Simulation summary

| Crystal | Space group | Method | Cohesive-energy deficit in the random-phase approximation (RPA) [eV atom⁻¹] |
|---|---|---|---|
| CaSbS₂Br | C2/m | derived from diffusion Monte Carlo on cohesion (with LDA's fixed nodes) and from the RPA on formation and cohesion (on r2SCAN's orbitals) | 0.19 |
| BaSrMgTeO6 | F-43m | derived from diffusion Monte Carlo on cohesion (with LDA's fixed nodes) and from the RPA on formation and cohesion (on r2SCAN's orbitals) | 0.04 |
| BaAlSi₅O₂N₇ | P1 | derived from diffusion Monte Carlo on cohesion (with LDA's fixed nodes) and from the RPA on formation and cohesion (on r2SCAN's orbitals) | 0.27 |
| Ba2SiSe3S | P21/m | derived from diffusion Monte Carlo on cohesion (with LDA's fixed nodes) and from the RPA on formation and cohesion (on r2SCAN's orbitals) | 0.19 |
| rock-salt NaCl | - | derived from diffusion Monte Carlo on cohesion (with LDA's fixed nodes) and from the RPA on formation and cohesion (on r2SCAN's orbitals) | 0.11 |
| Ba2HOI | Cmme | derived from diffusion Monte Carlo on cohesion (with LDA's fixed nodes) and from the RPA on formation and cohesion (on r2SCAN's orbitals) | 0.18 |
| SbTeBr | P3m1 | derived from diffusion Monte Carlo on cohesion (with LDA's fixed nodes) and from the RPA on formation and cohesion (on r2SCAN's orbitals) | 0.10 |
| NaSr₄B₃N₆ | Im-3m | derived from diffusion Monte Carlo on cohesion (with LDA's fixed nodes) and from the RPA on formation and cohesion (on r2SCAN's orbitals) | 0.23 |
| LiMgSbO₄ | Imma | derived from diffusion Monte Carlo on cohesion (with LDA's fixed nodes) and from the RPA on formation and cohesion (on r2SCAN's orbitals) | 0.23 |
| PbFCl-type barium bromide fluoride | - | derived from diffusion Monte Carlo on cohesion (with LDA's fixed nodes) and from the RPA on formation and cohesion (on r2SCAN's orbitals) | 0.21 |
| SrHI (strontium hydride iodide) | P4/nmm | derived from diffusion Monte Carlo on cohesion (with LDA's fixed nodes) and from the RPA on formation and cohesion (on r2SCAN's orbitals) | 0.12 |
| sapphire (aluminum(III) oxide) | - | derived from diffusion Monte Carlo on cohesion (with LDA's fixed nodes) and from the RPA on formation and cohesion (on r2SCAN's orbitals) | 0.27 |
| SbSiTe₃ | R-3 | derived from diffusion Monte Carlo on cohesion (with LDA's fixed nodes) and from the RPA on formation and cohesion (on r2SCAN's orbitals) | 0.11 |
| SrAl₂As₂O₇ | R-3 | derived from diffusion Monte Carlo on cohesion (with LDA's fixed nodes) and from the RPA on formation and cohesion (on r2SCAN's orbitals) | 0.23 |
| SrCa₂N₂ | P-3m1 | derived from diffusion Monte Carlo on cohesion (with LDA's fixed nodes) and from the RPA on formation and cohesion (on r2SCAN's orbitals) | 0.20 |
| BaCa₂MgSi₂O₈ | P-3 | derived from diffusion Monte Carlo on cohesion (with LDA's fixed nodes) and from the RPA on formation and cohesion (on r2SCAN's orbitals) | 0.24 |
| Be2SeS | R3m | derived from diffusion Monte Carlo on cohesion (with LDA's fixed nodes) and from the RPA on formation and cohesion (on r2SCAN's orbitals) | 0.11 |
| SrCaSi | Pnma | derived from diffusion Monte Carlo on cohesion (with LDA's fixed nodes) and from the RPA on formation and cohesion (on r2SCAN's orbitals) | 0.23 |
| MgO | Fm-3m | derived from diffusion Monte Carlo on cohesion (with LDA's fixed nodes) and from the RPA on formation and cohesion (on r2SCAN's orbitals) | 0.16 |
| MgBe₂Se₃ | Cc | derived from diffusion Monte Carlo on cohesion (with LDA's fixed nodes) and from the RPA on formation and cohesion (on r2SCAN's orbitals) | 0.18 |
| SiSe | Cmc21 | derived from diffusion Monte Carlo on cohesion (with LDA's fixed nodes) and from the RPA on formation and cohesion (on r2SCAN's orbitals) | 0.18 |
| Ba₂SrO₃ | P-3m1 | derived from diffusion Monte Carlo on cohesion (with LDA's fixed nodes) and from the RPA on formation and cohesion (on r2SCAN's orbitals) | 0.14 |
| Sr2BN2F | Pnma | derived from diffusion Monte Carlo on cohesion (with LDA's fixed nodes) and from the RPA on formation and cohesion (on r2SCAN's orbitals) | 0.21 |
| Ba₂AsCl | R-3m | derived from diffusion Monte Carlo on cohesion (with LDA's fixed nodes) and from the RPA on formation and cohesion (on r2SCAN's orbitals) | 0.18 |
| rhombohedral tetraaluminium tricarbide | - | derived from diffusion Monte Carlo on cohesion (with LDA's fixed nodes) and from the RPA on formation and cohesion (on r2SCAN's orbitals) | 0.32 |
| CaMgS2 | R-3m | derived from diffusion Monte Carlo on cohesion (with LDA's fixed nodes) and from the RPA on formation and cohesion (on r2SCAN's orbitals) | 0.19 |
| Ba₂CaP₂ | Ibam | derived from diffusion Monte Carlo on cohesion (with LDA's fixed nodes) and from the RPA on formation and cohesion (on r2SCAN's orbitals) | 0.10 |
| SeOF2 | Pca21 | derived from diffusion Monte Carlo on cohesion (with LDA's fixed nodes) and from the RPA on formation and cohesion (on r2SCAN's orbitals) | 0.14 |
| Ba3(AsO4)2 | R-3m | derived from diffusion Monte Carlo on cohesion (with LDA's fixed nodes) and from the RPA on formation and cohesion (on r2SCAN's orbitals) | 0.21 |
| SrCaMgP₂ | Cmc2₁ | derived from diffusion Monte Carlo on cohesion (with LDA's fixed nodes) and from the RPA on formation and cohesion (on r2SCAN's orbitals) | 0.13 |
| calcite-type SrCO3 | R-3c | derived from diffusion Monte Carlo on cohesion (with LDA's fixed nodes) and from the RPA on formation and cohesion (on r2SCAN's orbitals) | 0.34 |
| rock-salt barium monotelluride | Fm-3m | derived from diffusion Monte Carlo on cohesion (with LDA's fixed nodes) and from the RPA on formation and cohesion (on r2SCAN's orbitals) | 0.19 |